Simulation summary

LiIn2AlF6 (Fm-3m) by r2SCAN meta-GGA -> magnetic moment per atom 0.0 μB per atom
NaCaAlH6 (F-43m) by r2SCAN meta-GGA -> magnetic moment per atom 0.0 μB per atom
tetragonal Th2Pd (I4/mcm) by rev-vdW-DF2 -> magnetic moment per atom 0.0 μB per atom
hexagonal ErIrSn (P-62m) by r2SCAN meta-GGA (remark: 4f moments left out) -> magnetic moment per atom 0.0 μB per atom
tetragonal LaGaO3 (I4/mcm) by r2SCAN meta-GGA -> magnetic moment per atom 0.0 μB per atom
BiSbI2 (C2/m) by r2SCAN+D4 -> magnetic moment per atom 0.0 μB per atom
Ti2Nb7S (Amm2) by r2SCAN meta-GGA -> magnetic moment per atom 0.0 μB per atom
Li7NiMo2O10 (P-1) by r2SCAN meta-GGA (remark: the magnetic order is undecided) -> magnetic moment per atom 0.1 μB per atom
monoclinic LiSi8 (Cm) by r2SCAN meta-GGA -> magnetic moment per atom 0.0 μB per atom
ThSnSe (P4/nmm) by DFT (PBEsol) -> magnetic moment per atom 0.0 μB per atom
La2Rh2Au (Cmmm) by r2SCAN meta-GGA -> magnetic moment per atom 0.0 μB per atom
tetragonal RaBeCl4 (I41/a) by DFT (PBEsol) -> magnetic moment per atom 0.0 μB per atom